Simulation summary

According to DFT (PBE), the (100) surface of CsCNO (Pnma) (7.8 Å film) has a valence band maximum below the vacuum level of 5.53 eV. At the DFT (PBE) level, a (10-10)-oriented surface of InN (film thickness 6.2 Å) shows a valence band maximum below the vacuum level of 5.18 eV. At the PBE+D3(BJ) level, a (11-20)-oriented surface of As3BGa2 (P3m1) (film thickness 3.9 Å) shows a valence band maximum below the vacuum level of 5.42 eV. According to PBE+D3, a (11-20)-oriented surface of CGe3 (P3m1) (film thickness 8.9 Å) has a valence band maximum below the vacuum level of 4.58 eV. According to DFT (LDA), an atomically thin sheet of Bi2SeTe2 (with -1% equibiaxial strain applied in the sheet plane) has a valence band maximum below the vacuum level of 5.54 eV. At the DFT (LDA) level, the (100) surface of rutile HfO2 (P42/mnm) (12.1 Å film) shows a valence band maximum below the vacuum level of 7.85 eV. At the DFT (r2SCAN) level, an atomically thin sheet of BaBi4Ca3F4S8 (remark: doubtful) shows a valence band maximum below the vacuum level of 5.23 eV. At the r²SCAN+rVV10 level, a (110) slab of PbSe (with a thickness of about 13 Å) shows a valence band maximum below the vacuum level of 4.86 eV.